Calculated properties

Task: estimate the DFT (r2SCAN) result for Ge2IrPd (Pmn21).
Answer: states at Fermi level with spin-orbit coupling 0.16 per eV per atom

Task: estimate the DFT (r2SCAN) result for ErPS (Pnma).
Answer: hole mass (along a) 0.23 m_e, hole mass (along b) 0.41 m_e and hole mass (along c) 5.9 m_e

Q: What does DFT (r2SCAN) give for Nb3PtTa4 (P4/mmm)?
A: The formation energy is -0.25 eV/atom.

Task: estimate the DFT (r2SCAN) result for Ca4Ni2RuC5 (C2/m).
Answer: nearest neighbours (C–C) 1.29 Å, nearest neighbours (Ni–C) 1.79 Å, nearest neighbours (Ru–C) 1.95 Å and nearest neighbours (Ca–C) 2.52 Å